First-principles data

r²SCAN run on Nb5Ba2O9 (P4/mmm, tetragonal), (001) face (remark: on the BaO side of (001), next to Ba and O) finished: barrier to splitting gaseous H2 in r2SCAN = 0.271 eV, energy of H2's fragments side by side in r2SCAN = 0.26 eV, transition-state energy for splitting H2 in r2SCAN = 0.27 eV
r²SCAN run on ilmenite CdTiO3 (R-3), (01-12) surface (remark: on (01−12), nearest to Cd and O) finished: barrier to splitting gaseous H2 in r2SCAN = 0.05 eV, barrier to splitting adsorbed H2 in r2SCAN = 0.19 eV, transition-state energy for splitting H2 in r2SCAN = 0.05 eV